{"formula": "MgO5SbSc", "sg": "P-1", "xc": "DFT (r2SCAN)", "theoretical density [g/cm³]": 4.85, "formation energy with respect to competing phases [meV per atom]": 14, "cohesive energy per atom [eV atom⁻¹]": 5.48}
{"formula": "Ge2ScZn2", "sg": "P-3m1", "case": "no spin", "xc": "DFT (r2SCAN)", "theoretical density [g/cm³]": 5.74, "cohesive energy per atom [eV atom⁻¹]": 3.28, "DOS at EF [per eV per atom]": 0.31}
{"formula": "InGaS3", "sg": "P61", "xc": "r²SCAN+rVV10", "theoretical density [g/cm³]": 4.00, "formation energy with respect to competing phases [meV per atom]": 6, "cohesive energy per atom [eV atom⁻¹]": 3.76}
{"formula": "Al2Mg2O5", "sg": "R-3m", "xc": "DFT (r2SCAN)", "theoretical density [g/cm³]": 3.17, "formation energy with respect to competing phases [meV per atom]": 141, "cohesive energy per atom [eV atom⁻¹]": 5.81}
{"formula": "GaScZn2", "sg": "P3", "xc": "DFT (r2SCAN)", "theoretical density [g/cm³]": 6.03, "formation energy with respect to competing phases [meV per atom]": 35, "cohesive energy per atom [eV atom⁻¹]": 2.89, "DOS at EF [per eV per atom]": 0.22}
{"formula": "B9Lu5O21", "sg": "P2/c", "xc": "DFT (r2SCAN)", "theoretical density [g/cm³]": 6.81, "formation energy with respect to competing phases [meV per atom]": 50, "cohesive energy per atom [eV atom⁻¹]": 6.94}
{"formula": "ordered Hf1.5Ti0.5N", "sg": "Amm2", "xc": "DFT (r2SCAN)", "theoretical density [g/cm³]": 11.59, "formation energy with respect to competing phases [meV per atom]": 35, "cohesive energy per atom [eV atom⁻¹]": 6.91, "DOS at EF [per eV per atom]": 0.42}
{"formula": "MoP5Pt3", "sg": "Pca21", "xc": "r²SCAN+rVV10", "theoretical density [g/cm³]": 10.00, "formation energy with respect to competing phases [meV per atom]": 118, "cohesive energy per atom [eV atom⁻¹]": 5.29, "DOS at EF [per eV per atom]": 0.19}
{"formula": "Bi3W", "sg": "P-3m1", "xc": "r²SCAN+rVV10", "theoretical density [g/cm³]": 11.10, "formation energy with respect to competing phases [meV per atom]": 63, "cohesive energy per atom [eV atom⁻¹]": 3.95, "DOS at EF [per eV per atom]": 0.24}
{"formula": "P2RuZr", "sg": "Cm", "xc": "r²SCAN+rVV10", "theoretical density [g/cm³]": 6.44, "formation energy with respect to competing phases [meV per atom]": 238, "cohesive energy per atom [eV atom⁻¹]": 5.82, "DOS at EF [per eV per atom]": 0.44}
{"formula": "BMn2N", "sg": "P-6m2", "xc": "DFT (r2SCAN)", "theoretical density [g/cm³]": 7.05, "formation energy with respect to competing phases [meV per atom]": 610, "cohesive energy per atom [eV atom⁻¹]": 4.44, "DOS at EF [per eV per atom]": 0.49}
{"formula": "AsF5MnSr3", "sg": "R-3m", "xc": "r²SCAN+U", "theoretical density [g/cm³]": 4.39, "formation energy with respect to competing phases [meV per atom]": 65}